First-principles data

With G0W0@r²SCAN, with spin-orbit coupling where it matters, at 300 K, we obtain for Pb2CrO5 (space group C2/m) a density-of-states mass of the holes by G0W0 of 4.47 mₑ.
With G0W0@r²SCAN, with spin-orbit coupling where it matters, at 300 K, we obtain for NaMgBO3 (space group C2/c) a density-of-states mass of the holes by G0W0 of 2.58 mₑ.
Calculations on SrCaSi (space group Pnma) with G0W0@r²SCAN, with spin-orbit coupling where it matters, at 300 K yield a density-of-states mass of the holes by G0W0 of 1.57 mₑ.
Calculations on CdSiAsP (space group Cc) (start: r²SCAN, carriers: holes) with G0W0@r²SCAN, with spin-orbit coupling where it matters, at 300 K yield a density-of-states mass of the holes by G0W0 of 0.37 mₑ.
With G0W0@r²SCAN, with spin-orbit coupling where it matters, at 300 K, we obtain for CaSn₂O₅ (space group Cmcm) a density-of-states mass of the holes by G0W0 of 6.31 mₑ.